First-principles data

perovskite SrSnO3 ((111) film at -2% biaxial strain, space group P21/c, pseudocubic axes a ≤ b ≤ c, single domain at 0 K and fixed strain) was studied in PBEsol (remark: not checked against measurements), where its directionally averaged static relative permittivity ε$_r$ equals 15.5, its static relative permittivity along the film normal equals 16.7, its zero-frequency relative permittivity along a equals 16.0, its static dielectric constant along b equals 15.3 and its static permittivity ε$_c$ equals 15.3.

polar o-Hf$_{0.5}$Zr$_{0.5}$O$_2$ with 6.25% of the cations replaced by Ga and 1.56% of the O sites left vacant as compensation ((111) film, in-plane biaxial strain -1%, a single quasi-random Hf$_{15}$Zr$_{15}$Ga$_2$O$_{63}$ configuration) was studied in LDA (remark: not checked against measurements), where its mean static k value at fixed strain equals 25.0, its ε$_⊥$ (static, normal to the film plane, fixed strain) equals 26.6, its mean electronic dielectric constant equals 5.27, its static dielectric constant along the long a axis at fixed strain equals 20.0, its b-axis static k value at fixed strain equals 25.2 and its static dielectric constant along the polar c axis at fixed strain equals 29.8.

Within PBEsol, Bi-substituted rutile TiO$_2$ with interstitial hydrogen (8-f.u. supercell, 1 Bi_Ti, 1 H_i) (lowest-energy ordering found, stress-free lattice, symmetry P1, ideal rutile axes chosen so that a ≤ b, single domain, mechanically clamped response at 0 K) (remark: the same calculation in r2SCAN+rVV10 missed its lab check; the cell is polar, so this may be a frozen ferroelectric's response; undoped rutile TiO2 comes out much too soft) is found to have a directionally averaged static relative permittivity ε$_r$ of 57.0, a zero-frequency relative permittivity along a of 47.5, a static dielectric constant along b of 52.7 and a static permittivity ε$_c$ of 70.8.

Within LDA, the P21/c monoclinic phase of Hf$_{0.5}$Zr$_{0.5}$O$_2$ with Ce dopants occupying 12.5% of cation sites (ε$_{xx}$ = ε$_{yy}$ = -2% referred to the polar phase's (001) plane, this phase's own lowest-energy orientation, one SQS realization, Hf$_{14}$Zr$_{14}$Ce$_4$O$_{64}$) (remark: not checked against measurements; the monoclinic phase is strongly distorted) is found to have a mean static k value at fixed strain of 20.5, a static ε^S$_{33}$ in the film frame, long axis along the normal and twofold axis in the plane of 18.8, a mean electronic dielectric constant of 5.45, a lowest eigenvalue of the clamped static dielectric tensor of 18.7, an intermediate principal static κ at fixed strain of 19.2 and a highest principal static relative permittivity at constant strain of 23.6.